DFT results

Within ωB97M-V//r²SCAN+rVV10, the reaction ZnCl* + F* → Zn vacancy + ZnFCl(g) at a top Zn atom (originally bonded to 5 F) on ZnF2(110) (1.65 nm² cell) (remark: not checked against measurements) is found to have an energy change on desorption of the etch product of 3.45 eV. Within HSE06 on r²SCAN+rVV10 geometries, wurtzite GaN with 16.7% Nd on the cation sublattice (stress-free, one quasi-random Ga40Nd8N48 cell, uniform polarization reversal through the layered hexagonal structure) (remark: not checked against measurements) is found to have a polarization reversal barrier of 393.4 meV per formula unit. A Zn atom (with a share of the trapped electrons; neighbours O at 1.96 and 2.01 Å; nearest metal Ga at 2.51 Å; 1.53 Å from the defect) at an O vacancy (charge 0; the missing O was bonded to 1 In, 2 Ga and 1 Zn; nearest metals Zn at 1.5 Å, Ga at 1.7 Å, Ga at 2.3 Å, In at 2.4 Å and Ga at 3.7 Å) in amorphous InGaZnO4 of low density (5.53 g/cm³) was studied in r2SCAN (remark: such values missed their lab check; a learned potential made the glass), where its ⁶⁷Zn quadrupole coupling constant (C_Q) equals 33.9 MHz and its EFG asymmetry parameter η equals 0.34. A Zn atom (bonded to 4 O; 3.25 Å from the defect) at an O vacancy holding two H (charge 0; as two H on metals; the missing O was bonded to 2 In and 2 Zn; nearest metals Zn at 1.9 Å, Zn at 2.3 Å, In at 2.4 Å, In at 2.6 Å and Zn at 2.7 Å) in amorphous InZnO_x (In/Zn = 1/3) was studied in r2SCAN (remark: not checked against measurements; a learned potential made the glass; includes a lasting rearrangement of the glass; with the core hole its sign may differ), where its Zn 1s binding energy shift in the initial-state approximation, relative to the Zn mean in the pristine film equals 0.13 eV and its defect-induced initial-state shift in the Zn 1s binding energy of the same atom equals 0.28 eV. Within r²SCAN + a Boltzmann size-effect model, Nb2B3 [Cmcm, #63] ((011) top surface, current in that plane and perpendicular to [100], single crystal with fully diffuse surfaces) (remark: not checked against measurements; its bulk resistivity comes from a calculation that missed its lab check) is found to have a resistivity of a 5 nm wide square wire at 295 K of 46.4 uOhm cm, a resistivity of a 10 nm wide square wire at 295 K of 31.2 uOhm cm and a resistivity of a 20 nm wide square wire at 295 K of 23.5 uOhm cm. the gas-phase reaction PEtCl2 → PCl2 + Et was studied in CCSD(T)//PBE0-D3(BJ), where its bond dissociation energy at 298 K (as an enthalpy) equals 286.1 kJ/mol. Hf(i) in monoclinic hafnium dioxide (net spin 0 μB at charge +2 and 1 μB at charge +1) was studied in HSE06, where its mass-weighted displacement ΔQ between charge states +2 and +1 equals 2.44 amu^½ Å and its largest atomic displacement between the +2 and +1 charge states equals 0.12 Å. Within r²SCAN molecular dynamics, the recoil ejection of F from the surface of initially bare α-quartz SiO2(0001), closed by siloxane bridges, then modified (added HF: 0.7 per nm²) (kick along the outward normal to the F atom, which has 1 F-Si bond to the surface and is outermost, 1.44 nm² cell at 0 K, one trajectory after a recoil of 8.162 eV) is found to have a F rise (t = 6.22 fs) of 0.53 Å, a F rise (t = 13.91 fs) of 1.06 Å, a F rise (t = 22.9 fs) of 1.53 Å, a F rise (t = 34.9 fs) of 2.01 Å and a F rise (t = 51.4 fs) of 2.53 Å. the gas-phase dissociative electron attachment e⁻ + MoO2(OEt) → MoO2 + OEt⁻ was studied in CCSD(T)//ωB97X-D3(BJ) (remark: not checked against measurements; some of this molecule's thresholds have a large triples correction), where its thermodynamic threshold energy at 0 K equals 2.94 eV. clean CoSi2(111) with the surface stacking sequence Si/Co/Si was studied in r²SCAN on r²SCAN+rVV10 geometries, where its work function Φ equals 5.29 eV. H(i) in zincblende aluminum arsenide [F-43m, #216] (charge -1, atom: As with 4 Al at 2.41 to 2.44 Å, 2.8 Å from the defect) was studied in PBEsol ΔSCF on r²SCAN geometries (remark: such values missed their lab check), where its As 3d core-electron binding energy shift (ΔCEBE) relative to the pristine lattice equals -0.53 eV. wurtzite GaN with 16.7% Ca and 16.7% Si on the cation sublattice (stress-free, one quasi-random Ga32Ca8Si8N48 cell, lowest unconstrained path found for polarization reversal in 48 formula units) was studied in r²SCAN+rVV10, where its average volume per cation in the transition-state structure equals 23.91 Å³, its c/a (TS) equals 1.609 and its calculated band gap (at the transition state) equals 1.73 eV. Within transition-state theory on optB88-vdW//r²SCAN+rVV10, MoO2Cl2 adsorbed on a full inhibitor layer of trimethoxy(phenyl)silane (bound by SiPh(OMe)3 → SiC8H11O2* + CH3O*; 1.1 per nm²), less one molecule per cell, on bare TiN(100) (1.78 nm² cell) (remark: not checked against measurements; with estimated vibrations) is found to have an Arrhenius activation energy for molecular desorption (400 °C) of 4.56 eV, a log10(k_des/s⁻¹) for molecular desorption at 250 °C of -24.9, a log10(k_des/s⁻¹) for molecular desorption at 400 °C of -15.1 and a log10(k_des/s⁻¹) for molecular desorption at 550 °C of -8.9. Ni(111) with adsorbed CH was studied in rev-vdW-DF2, where its net atoms-in-molecules (AIM) charge of the adsorbate equals -0.39 e, its adsorption-induced work function change at a coverage of one adsorbate per 0.85 nm² equals -0.18 eV and its wavenumber of the stiffest harmonic adsorbate mode equals 2982 cm⁻¹. Within r²SCAN+rVV10, AlN(10-10) with one NH2 on each top Al and one H on each top N, with adsorbed SiH4 (coverage 1.08 per nm², intact) is found to have a net QTAIM charge of the adsorbate of -0.02 e and a vacuum level shift upon adsorption of 0.15 eV. Within transition-state theory on PBE0-D3(BJ) with Lindemann falloff, the gas-phase reaction BH2N(CH3)2 → BN(CH3)2 + H2 (remark: the same calculation in ωB97M-V missed its lab check on main-group rates) is found to have a log10(k_uni/s⁻¹) at 300 °C, 100 Pa N2 buffer gas of -20.3. Within BEEF-vdW on rescaled rev-vdW-DF2 geometries, N in place of one Si atom 4.4 Å below the Si-terminated C54-TiSi2(111) surface (axes a < b < c, N relaxes off the site) (remark: the same calculation in rev-vdW-DF2 missed its lab check on pure metals; the clean surface is partly reconstructed; metastable, as a structure with a displaced host atom lies lower) is found to have a substitutional incorporation energy (N source: gaseous NH3 minus 3/2 H2, Si sink: crystalline Si) of 2.70 eV. gaseous NbO(NH2)⁺ (doublet, cation of: amidooxoniobium) was studied in ωB97X-D3(BJ), where its interatomic distance d(Nb-O) equals 1.648 Å, its interatomic distance d(Nb-N) equals 1.915 Å and its nitrogen–niobium–oxygen angle equals 105 deg. Within rev-vdW-DF2, subsurface H interstitial at the Si-terminated (112) surface of tetragonal MoSi2 (the most weakly bound atom of an adsorbed layer of 9.7 H atoms/nm² (8 per cell), with the others left on the surface, most stable site up to 2.15 Å deep) is found to have a maximum displacement d_max of any host atom in response to all H in the supercell of 0.59 Å and a substrate distortion energy E_dist per cell from all hydrogen atoms combined of 0.75 eV. NH adsorbed on CsCl-type RuSi(110) with Ru/Si termination was studied in optB88-vdW//rev-vdW-DF2 (remark: the same calculation in rev-vdW-DF2 missed its lab check), where its formation energy relative to NH3(g) and H2(g) equals -0.13 eV. An In atom (bonded to 5 O; 3.25 Å from the defect) at an O vacancy (charge 0; the missing O was bonded to 3 In; nearest metals In at 1.8 Å, In at 1.9 Å, In at 2.5 Å, In at 3.2 Å and Zn at 3.5 Å) in amorphous In-Ga-Zn oxide (In:Ga:Zn = 2:1:2) was studied in r2SCAN (remark: not checked against measurements; a learned potential made the glass; with the core hole its sign may differ), where its In 1s binding energy shift in the initial-state approximation, relative to the In mean in the pristine film equals 0.04 eV and its defect-induced initial-state shift in the In 1s binding energy of the same atom equals 0.06 eV. Cu vacancy in Cu3Al [Pmmn] (with the a axis shorter than b) was studied in r2SCAN (remark: this method missed its lab check on diffusion in compounds), where its energy barrier for migration in the a direction, E_m equals 0.93 eV, its activation energy for diffusion along a (formation + migration), stoichiometric crystal at 300 °C equals 1.92 eV, its migration energy along the b axis equals 0.90 eV, its total diffusion barrier along the b axis including defect formation, at stoichiometry and 300 °C equals 1.89 eV, its b-direction migration barrier E_m (reference: lowest metastable intermediate on the path) equals 0.84 eV and its E_m along c equals 0.95 eV. Within r2SCAN, diffusion of the Mo vacancy along the coincidence interface of tetragonal MoSi2(110) with Ru(0001) (matched at 7:19 surface cells, rotated by 4.2°, Ru strained by 1.6% and 1.3%) (remark: this method missed its lab check; an idealized interface) is found to have an energy change on moving the defect from bulk MoSi2 to the boundary (negative if energetically favourable) of -1.74 eV. A surface Ir atom (bonded to 9 Ir, and to O of the adsorbate; 1.2 Å below the adsorbate-free surface's top heavy atom; one of 2 alike) beside intact adsorbed SO2 on p(2×2)-O/Ir(111) (0.25 ML, fcc hollow) (coverage 0.98 per nm²) was studied in PBEsol ΔSCF on r²SCAN+rVV10 geometries (remark: a bond of the surface opens), where its Ir 4f7/2 core-level binding energy (CLBE, Fermi-level reference, aligned to one measured peak) equals 60.63 eV and its XPS chemical shift of Ir 4f7/2 from the substrate component equals -0.18 eV. Within r²SCAN+rVV10, the surface obtained from bare a-Al2O3 by exchanging 0.9 O per nm² for 2 Cl apiece (1.11 nm² cell) (remark: a rebuilt layer, which a real surface needn't reach; one patch of a glass that a learned potential made) is found to have a mean Bader charge before modification of surface Al bonded to 1 Cl of the added atoms of 2.57 e, a mean net atomic charge (Bader) after modification, surface Al with 1 added Cl neighbors of 2.57 e, a d_bb(Al–O), mean over intact back bonds, before modification, surface Al bonded to 1 added Cl of 1.790 Å and a d_bb(Al–O), mean over intact back bonds, after modification, surface Al bonded to 1 added Cl of 1.795 Å. the reaction CH3NHC* → CH3NC* + H* on Al/Co-terminated CoAl(110) was studied in harmonic transition-state theory on r²SCAN+rVV10//rev-vdW-DF2 (remark: the same calculation in rev-vdW-DF2 missed its lab check on barriers; the slab's lower magnetic state isn't used), where its log10(k_f/s⁻¹) at 200 °C equals 0.3, its log10(k_f/s⁻¹) at 300 °C equals 2.5, its log10(k_f/s⁻¹) at 400 °C equals 4.1 and its log10 of the backward rate constant in site⁻¹ s⁻¹ at 300 °C and unit coverages equals -0.9. Within r²SCAN-D4//ωB97X-D3(BJ), gaseous Ru(SiH3)Cl3 (remark: a species has a lower, rearranged form) is found to have a singlet–triplet gap (E_S − E_T) of 7.6 kJ/mol. Within r2SCAN, V_O near the SiO2/Si(001) interface, model 2 (0.2 Å into the amorphous SiO2 from interface 1, at a site bonded to 2 Si) (remark: one site in one model; one charge is only metastable; not converged with the cell's size; the same calculation in HSE06 missed its lab check) is found to have a (+2/+1) charge transition level above the Si VBM of -0.46 eV and a (+2/0) charge transition level above the Si VBM of -1.36 eV. Within scalar-relativistic LDA, an isolated neutral As–Pd atom pair (lowest electronic state found, relative to the separate atoms) (remark: not checked against measurements) is found to have an E_int at R = 0.7 Å of 699.9 eV, an E_int at R = 0.8 Å of 429.7 eV, an E_int at R = 0.9 Å of 268.7 eV, an E_int at R = 1 Å of 166.5 eV, an E_int at R = 1.1 Å of 101.3 eV and an E_int at R = 1.2 Å of 61.24 eV. an anatase TiO2 supercell of 8 formula units with 4 Ti replaced by In and 2 O vacancies (lowest arrangement found, stress-free, space group C2/m, the ideal anatase cell's axes a ≤ b) was studied in r²SCAN+rVV10 (remark: this method missed its lab check; the anatase cell is partly reconstructed), where its soft TO mode frequency for E ∥ a equals 139 cm⁻¹, its soft-mode frequency along the b axis equals 245 cm⁻¹, its soft TO mode frequency for E ∥ c equals 139 cm⁻¹, its fractional soft-mode contribution to ε_ion along a equals 0.22, its soft-mode dielectric strength normalised to the sum over all polar phonons (E ∥ b) equals 0.34 and its soft-mode fraction of the ionic dielectric tensor component ε_ion,cc equals 0.17. An O atom (bonded to 2 In and 2 Zn; 2.66 Å from the defect) at an O vacancy (charge +2; the missing O was bonded to 1 In, 1 Ga and 2 Zn; nearest metals Zn at 2.1 Å, Zn at 2.2 Å, In at 2.4 Å, Ga at 2.5 Å and In at 3.0 Å) in a-InGaZnO (In:Ga:Zn = 2:1:3) was studied in LAK on r²SCAN geometries (remark: such values missed their lab check; a learned potential made the glass), where its ¹⁷O quadrupole coupling C_Q (eQV_zz/h) equals -2.47 MHz. Within r2SCAN, an In atom (bonded to 5 O; 2.75 Å from the defect) at an O vacancy holding two H (charge +2; as one H on metal and a hydroxyl; the missing O was bonded to 3 In and 1 Zn; nearest metals Zn at 1.9 Å, In at 2.2 Å, In at 2.2 Å, In at 2.7 Å and Zn at 3.3 Å) in amorphous InZnO_x (In/Zn = 1/1) (remark: not checked against measurements; a learned potential made the glass; the structure isn't a minimum in HSE06; without the cell's charged background, about 0.2 eV higher per unit of positive charge; with the core hole its sign may differ) is found to have an In 1s binding energy shift in the initial-state approximation, relative to the In mean in the pristine film of 0.13 eV and a defect-induced initial-state shift in the In 1s binding energy of the same atom of 0.37 eV.